r2SCAN meta-GGA predicts that a sheet of C has a minimum optical phonon frequency ω_min at the Γ point (imaginary modes negative) of 887.5 cm⁻¹.
DFT (PBEsol) gives HfSi5N8 (space group I-4) (-1.6% uniaxial strain along [001]) an E_strained − E_unstrained of 1.106 meV/atom and a uniaxial normal stress (compression negative) of -2.007 GPa.
DFT (PBEsol) gives K2Te3 (space group Pnma) a longest K bond length in the first coordination shell of 3.878 angstrom.
DFT (PBEsol) gives Hf3NbO8 (space group No. 25) an E_f of -3.33 eV atom⁻¹.
rigid-ion Morse (force field) gives ordered Ba0.5Sr0.5GeO3 (space group No. 123) a modulus of rigidity (Hill average) of 101.0 GPa, a Young's modulus (Voigt–Reuss–Hill average) of 258.1 GPa, an elastic stiffness constant C11 of 264.9 GPa, an elastic stiffness constant C12 of 162.4 GPa, an elastic stiffness constant C13 of 158.0 GPa and an elastic stiffness constant C33 of 258.7 GPa.
SevenNet-0 (machine-learned potential) predicts that PbTe2Yb (space group No. 166) has a modulus of rigidity (Hill average) of 18.97 GPa, a Young's modulus (Voigt–Reuss–Hill average) of 47.66 GPa, an elastic stiffness constant C11 of 56.57 GPa, an elastic stiffness constant C12 of 17.26 GPa, an elastic stiffness constant C13 of 23.54 GPa and an elastic stiffness constant C33 of 51.01 GPa.
DFT (PBE) gives TiIr3Al8 (space group Cmmm) an E_f of -0.44 eV atom⁻¹.
r2SCAN meta-GGA predicts that TiCo (space group Pm-3m) (-0.75% biaxial strain in the (001) plane) has a mean atomic volume of 13.2 Å³/atom.